1. SbPO4 (P21/m), conduction electrons: r²SCAN + spin-orbit coupling absolute Seebeck coefficient S(T = 600 K) at doping level N = 1e+18 cm⁻³ -765 μV/K, absolute Seebeck coefficient S(T = 600 K) at doping level N = 1e+19 cm⁻³ -567 μV/K, absolute Seebeck coefficient S(T = 600 K) at doping level N = 1e+20 cm⁻³ -370 μV/K, absolute Seebeck coefficient S(T = 600 K) at doping level N = 1e+21 cm⁻³ -184 μV/K
2. PtGeSe3 (C2/m), holes: HSE06 + spin-orbit coupling absolute Seebeck coefficient S(T = 600 K) at doping level N = 1e+18 cm⁻³ 564 μV/K, absolute Seebeck coefficient S(T = 600 K) at doping level N = 1e+19 cm⁻³ 367 μV/K, absolute Seebeck coefficient S(T = 600 K) at doping level N = 1e+20 cm⁻³ 177 μV/K, absolute Seebeck coefficient S(T = 600 K) at doping level N = 1e+21 cm⁻³ 42 μV/K
3. TlBa2(OH)7 (C2/c), electrons: r²SCAN + spin-orbit coupling absolute Seebeck coefficient S(T = 600 K) at doping level N = 1e+18 cm⁻³ -503 μV/K, absolute Seebeck coefficient S(T = 600 K) at doping level N = 1e+19 cm⁻³ -307 μV/K, absolute Seebeck coefficient S(T = 600 K) at doping level N = 1e+20 cm⁻³ -133 μV/K
4. C14H28N2O12Zn (P-1), mobile holes (h⁺): r²SCAN + spin-orbit coupling (remark: The holes are so heavy that they may hop rather than move in bands, which the calculation assumes) absolute Seebeck coefficient S(T = 600 K) at doping level N = 1e+18 cm⁻³ 738 μV/K, absolute Seebeck coefficient S(T = 600 K) at doping level N = 1e+19 cm⁻³ 539 μV/K, absolute Seebeck coefficient S(T = 600 K) at doping level N = 1e+20 cm⁻³ 339 μV/K, absolute Seebeck coefficient S(T = 600 K) at doping level N = 1e+21 cm⁻³ 129 μV/K
5. Hg(NO3)(OH) (P21/c), conduction electrons: r²SCAN + spin-orbit coupling absolute Seebeck coefficient S(T = 600 K) at doping level N = 1e+18 cm⁻³ -535 μV/K, absolute Seebeck coefficient S(T = 600 K) at doping level N = 1e+19 cm⁻³ -338 μV/K, absolute Seebeck coefficient S(T = 600 K) at doping level N = 1e+20 cm⁻³ -157 μV/K, absolute Seebeck coefficient S(T = 600 K) at doping level N = 1e+21 cm⁻³ -43 μV/K
6. tantalum oxide Ta2O5 (Pmma), conduction electrons: r²SCAN + spin-orbit coupling absolute Seebeck coefficient S(T = 600 K) at doping level N = 1e+18 cm⁻³ -574 μV/K, absolute Seebeck coefficient S(T = 600 K) at doping level N = 1e+19 cm⁻³ -378 μV/K, absolute Seebeck coefficient S(T = 600 K) at doping level N = 1e+20 cm⁻³ -194 μV/K, absolute Seebeck coefficient S(T = 600 K) at doping level N = 1e+21 cm⁻³ -84 μV/K
7. Cu2ZnSnSe2S2 (Fmm2), electrons: r²SCAN + spin-orbit coupling (remark: The undoped crystal's own electrons and holes change the coefficient by 10 μV/K or more up to 10¹⁹ per cm³ at 600 K and up to 10¹⁹ at 900 K, and the second set's often at heavier doping and lower temperature too. Those values hang on the gap, and on giving electrons and holes the same relaxation time. r2SCAN usually makes a gap too narrow. HSE06 gives these bands a gap of 0.82 eV) absolute Seebeck coefficient S(T = 600 K) at doping level N = 1e+18 cm⁻³ -109 μV/K, absolute Seebeck coefficient S(T = 600 K) at doping level N = 1e+19 cm⁻³ -139 μV/K, absolute Seebeck coefficient S(T = 600 K) at doping level N = 1e+20 cm⁻³ -109 μV/K
8. calcium tantalum oxide Ca4Ta6O19 (I23), conduction electrons: r²SCAN + spin-orbit coupling absolute Seebeck coefficient S(T = 600 K) at doping level N = 1e+18 cm⁻³ -534 μV/K, absolute Seebeck coefficient S(T = 600 K) at doping level N = 1e+19 cm⁻³ -337 μV/K, absolute Seebeck coefficient S(T = 600 K) at doping level N = 1e+20 cm⁻³ -156 μV/K, absolute Seebeck coefficient S(T = 600 K) at doping level N = 1e+21 cm⁻³ -43 μV/K